HfO2 [Pca21], F on O's site next to a vacancy of O, charge 0, spin 1/2, on the O site with 3 Hf at a mean 2.10 Å and the O site with 4 Hf at a mean 2.18 Å, about C1 symmetry, nucleus: Hf with 6 O at 2.03 to 2.23 Å, 3.35 Å from the atom with the most spin
functional: DD-PBE0 on HSE06 geometries
remark: hardly checked against measurements for such a metal; the electron may be partly the host's own; the orbital term is left out, and may be large; the isotropic part lacks core polarization
isotropic component of the ¹⁷⁷Hf hyperfine tensor: 66.0 MHz
¹⁷⁷Hf dipolar HFC A_dip (A∥ = A_iso + 2A_dip): 5.93 MHz